Simulation summary

According to PBEsol, monoclinic Al1 Cu2 Pt1 [C2/m] has a mean density of states in a window of roughly ±0.4 eV centred on EF of 0.310 states/eV per atom.
According to PBEsol, tetragonal Al1 Sc1 Zr2 [P4/mmm] has a mean density of states in a window of roughly ±0.4 eV centred on EF of 0.938 states/eV per atom.
At the OFR2 level, vanadium on the Ta site in D022 tantalum trialuminide (1 out of 9) shows a mean density of states in a window of roughly ±0.4 eV centred on EF of 0.189 states/eV per atom.
At the TM level, HfTiGe [P4/nmm] shows a mean density of states in a window of roughly ±0.4 eV centred on EF of 0.765 states/eV per atom.
According to TM, a neutral Zr-on-Ru antisite defect in rhombohedral Ru1 Zn3 Zr2 [R-3m] (supercell of 24 atoms) has a mean density of states in a window of roughly ±0.4 eV centred on EF of 0.847 states/eV per atom.
At the r²SCAN level, tetragonal In4 Mg5 Pd4 [I4/m] shows a mean density of states in a window of roughly ±0.4 eV centred on EF of 0.276 states/eV per atom.
According to optB88-vdW, a neutral Rh-on-Zr antisite defect in cubic Mg1 Ni1 Rh1 Zr1 [F-43m] (supercell of 32 atoms) has a mean density of states in a window of roughly ±0.4 eV centred on EF of 0.686 states/eV per atom.
According to PBEsol, a neutral N vacancy (site 3 of 6) in Hf6ZrCN6 [R3m] (56-atom cell) has a mean density of states in a window of roughly ±0.4 eV centred on EF of 0.290 states/eV per atom.
At the r²SCAN level, La4NiPt5Mn2Si8 [Fmm2] shows a mean density of states in a window of roughly ±0.4 eV centred on EF of 0.422 states/eV per atom, a spin polarization near EF of 7.08 %, a maximum atom-resolved spin moment of 3.719 Bohr magnetons and an excess enthalpy over a mechanical mixture of P-4m2 La2Ni3MnSi4 and P-4m2 La2Pt3MnSi4 of -8.808 meV atom⁻¹.
According to PBEsol, BaLaMn2S5 [P4/mmm] (remark: not the ground state) has a mean density of states in a window of roughly ±0.4 eV centred on EF of 0.350 states/eV per atom, a spin polarization near EF of -10.03 % and a maximum atom-resolved spin moment of 3.633 Bohr magnetons.
At the r²SCAN level, monoclinic B4 Ta1 V3 [Cm] shows a mean density of states in a window of roughly ±0.4 eV centred on EF of 0.301 states/eV per atom and an excess enthalpy over a mechanical mixture of Cmcm TaB and Cmcm VB of 39.24 meV atom⁻¹.
According to LDA, CuGe2As3 [Cm] has a mean density of states in a window of roughly ±0.4 eV centred on EF of 0.129 states/eV per atom.